First-principles data

PBEsol on r2SCAN+rVV10 geometries gives a free-standing (100) film of 8 cation layers cut from tetragonal (P42/nmc) HfO2 (indexed on a 3.6 × 3.6 × 5.2 Å cell, bare) (remark: not checked against measurements) an E(parent bulk) − E(monoclinic P21/c bulk) of 134.8 meV per cation.